{"compound": "Ti3Re8Al", "space_group": "P3m1", "method": "rSCAN", "remark": "doubtful: the average over energy may be far from the value at the Fermi level itself, and can even change the other way", "average DOS within approximately ±0.4 eV of the Fermi level [states/eV per atom]": 0.761}
{"compound": "BaPbHgO2Cl2", "space_group": "Cm, no. 8", "method": "MACE-MPA-0+D3(BJ) (machine-learned potential)", "volume per atom [Å^3/atom]": 23.7}
{"compound": "SiH4", "space_group": "C2/c", "method": "HSE06+D3", "remark": "doubtful: two programs disagree under rev-vdW-DF2", "a [angstrom]": 8.496, "b-axis length [angstrom]": 4.415, "length of lattice vector c [angstrom]": 8.215}
{"compound": "C16Cl8N2", "space_group": "P-1, no. 2", "method": "r²SCAN+rVV10", "m_e* [m0]": 3.66}
{"compound": "LiSbO2", "space_group": "P4/nmm", "method": "HSE06+D3", "calculated E_g [eV]": 1.70}
{"compound": "GaSeS", "space_group": "P1, no. 1", "method": "DFT-r2SCAN", "softest optical mode frequency at q = 0 (negative if unstable) [1/cm]": 62.33}
{"compound": "Ta3Nb2CrC6", "space_group": "P3m1, no. 156", "system": "under uniaxial strain of -1.5% in the [1-100] direction", "method": "DFT (LDA)", "net magnetic moment μ [Bohr magnetons per atom]": 0.12}
{"compound": "Br", "space_group": "Immm, no. 71", "method": "r²SCAN+D3(BJ)", "calculated E_g [eV]": 0.00}